Within RPBE, B interstitial migration in hexagonal close-packed ruthenium (path: the lowest for long-range travel along one line) is found to have a migration energy of 1.68 eV.